PBE0-D3(BJ)/SMD//B3LYP-D4 gives the aqueous cleavage of the Si-O bond of Si(OH)3-OAs(OH)2 (a cluster model of arsenic-doped oxide) by water (3 further explicit waters, in pure water, associative path) (remark: this method missed its lab check; the change with temperature is unreliable) a common logarithm of the transition-state theory (TST) rate per bond per second in pure water at 80 °C of 0.6 and a common logarithm of the transition-state theory (TST) rate per bond per second in pure water at 160 °C of 1.1.